hexagonal CuAlO2(10-10)/SrTiO3(100)
functional: r2SCAN+rVV10 with HSE06 band edges
valence offset (film less substrate): 1.42 eV
conduction offset (film less substrate): 1.59 eV